{"formula": "α-cristobalite SiO2(101) with 4.9 single silanols per nm²", "case": "band of the O-H stretch of OH bonded to Si (one mode per cell) at the reacting site before the step O-SiH2I* + H2O → O-SiH2(OH)* + HI (earlier: SiH2I2 binds at O-H and loses I as HI), 1.6 nm² cell", "xc": "rev-vdW-DF2", "remark": "not checked against measurements", "infrared intensity (per cell, field normal to the surface) [km/mol]": 33}